{"formula": "α-cristobalite SiO2(101) surface with 4.9 single silanol groups per nm²", "case": "band of the umbrella of CH3 bonded to O (3 modes per cell) at the reacting site before the step O-Hf(OMe)3* + H2O → O-Hf(OH)(OMe)2* + MeOH (earlier: Hf(OMe)4 monomer binds at O-H and loses OMe as MeOH), in-plane cell area of 1.6 nm²", "xc": "r2SCAN+rVV10", "remark": "such values missed their lab check in r2SCAN+rVV10", "intensity-weighted band center in the harmonic approximation [cm^-1]": 1468, "harmonic wavenumber after deuteration (H → D) [cm^-1]": 1099}
{"formula": "OH-covered monoclinic HfO2(-111) (2.3 terminal OH nm⁻², 2.3 bridging OH nm⁻²)", "case": "band of the bend of SiH bonded to Hf and two O (mixed with the antisymmetric Hf-O stretch of O bonded to three Hf and Si; wag of H bonded to Hf and Si; one mode per cell) at the reacting site after the step O-H* + SiH3(NSi2H6) → O-SiH3* + disilazane, in-plane cell area of 1.3 nm²", "xc": "rev-vdW-DF2", "remark": "such values missed their lab check in r2SCAN+rVV10; the product may have lower forms; less sure, as it couples to atoms that were held", "ν̃_harm [cm^-1]": 648}
{"formula": "amorphous InGaZnO4 with 6.9 OH per nm²", "case": "band of the antisymmetric Al-C stretch of CH3 bonded to Al (mixed with the skeletal bend at Al bonded to two C and two O; one mode per cell) at the reacting site before the step O-H* + O-AlMe2* → (O)2AlMe* + CH4 (earlier: AlMe3 monomer binds at O-H and loses Me as CH4), 1.2 nm² cell", "xc": "DFT (PBEsol)", "remark": "such values missed their lab check in r2SCAN+rVV10; one small patch, and a learned potential made the glass", "ν̃_harm [cm^-1]": 664}
{"formula": "Si(001)-2×1 with adsorbed H on all spectator sites", "case": "band of the rock of GeH3 bonded to Ge (mixed with the rock of GeH3 bonded to Si; 2 modes per cell) at the reacting site after the step Ge2H6(g) → GeH3* + GeH3* (at the two atoms of one dimer (bare Si and bare Ge)), in-plane cell area of 2.4 nm²", "xc": "DFT (PBEsol)", "remark": "the product may have lower forms", "intensity-weighted band center in the harmonic approximation [cm^-1]": 436}